Ziman's formula (on r²SCAN's electron-phonon coupling, with PBEsol's spin-orbit correction) gives Lu3As2Se (space group I4/mmm) (spin-orbit: if heavy) a rise of the phonon-limited resistivity with temperature at 300 K in r2SCAN, with any correction for spin-orbit coupling of 0.353 % per K.
Ziman's formula (on r²SCAN's electron-phonon coupling, with PBEsol's spin-orbit correction) gives Sc2HfB6 (space group R-3m) (spin-orbit: if heavy) a rise of the phonon-limited resistivity with temperature at 300 K in r2SCAN, with any correction for spin-orbit coupling of 0.543 % per K.